DFT results

## reaction MoHCp(CO)* → MoH(Cp)* + CO* on Mo(110)
harmonic transition-state theory on optB88-vdW//rev-vdW-DF2 results
remark: the same calculation in rev-vdW-DF2 missed its lab check on barriers; only an estimate, as no saddle converged; further bonds break past the saddle
lg(k_fwd/s⁻¹) at 200 °C: 3.9
lg(k_fwd/s⁻¹) at 300 °C: 5.6
lg(k_fwd/s⁻¹) at 400 °C: 6.7
log10 of the reverse rate constant in s⁻¹ at 300 °C, per site at unit coverages: 10.4

## elementary step cyclo[C(CH2CH3)(O)CHCHCHCH]* → (EtCp)* + O* over Ru(0001)
harmonic transition-state theory on optB88-vdW//rev-vdW-DF2 results
remark: the same calculation in rev-vdW-DF2 missed its lab check on barriers
lg(k_fwd/s⁻¹) at 200 °C: 12.1
lg(k_fwd/s⁻¹) at 300 °C: 12.2
lg(k_fwd/s⁻¹) at 400 °C: 12.4
log10 of the reverse rate constant in s⁻¹ at 300 °C, per site at unit coverages: -1.3